[RPBE//rev-vdW-DF2] decomposition of surface-bound SiH2Cl2 to surface-bound SiHCl2 and hydrogen adatom on Rh(211) (remark: it probably has a faster way to split; the saddle is mainly another motion than the bond's breaking; further bonds break past the saddle): energy of the transition state relative to the gas-phase reactant = 0.39 eV
[DD-PBE0 on HSE06 geometries] bixbyite In2O3, interstitial F, charge 0, spin 1/2, about C1 symmetry, nucleus: In with 6 O at 2.16 to 2.26 Å and 1 F at 2.17 Å, 2.17 Å from the atom with the most spin: quadrupole coupling eQVzz/h of ¹¹⁵In = -105 MHz, net spin on the atom (in its Voronoi cell) = -0.004 electrons
[harmonic transition-state theory on RPBE//rev-vdW-DF2] CH2CHN(CH2)CH2(ads) → CH2CHNCH2(ads) + CH2(ads) on NiSi2(111) with Si termination: log10 of the forward rate constant in s⁻¹ (200 °C) = -0.1, log10 of the forward rate constant in s⁻¹ (300 °C) = 2.3, log10 of the forward rate constant in s⁻¹ (400 °C) = 4.0, log10 of the backward rate constant in s⁻¹ (300 °C, per site at unit coverages) = 4.8
[scalar-relativistic MP2] isolated neutral B–Ge atom pair, lowest potential curve found, separated-atom asymptote set to zero (remark: not checked against measurements): interaction energy (0.8 Å apart) = 70.33 eV, interaction energy (0.9 Å apart) = 44.86 eV, interaction energy (1 Å apart) = 28.89 eV, interaction energy (1.1 Å apart) = 18.41 eV, interaction energy (1.2 Å apart) = 11.05 eV, interaction energy (1.3 Å apart) = 6.274 eV